Simulation summary

With HSE06, we obtain for a neutral argon interstitial (Ar_i) in monoclinic CaMnGe2O7 (C2) (33-site supercell) a net spin moment of the cell of 9 μB and a largest spin moment on one atom of 2.754 μB.

Calculations on TiNb3MoNi (I4/mmm) with HSE06 yield a density of states within about 0.4 eV of the Fermi level of 0.693 states/eV per atom.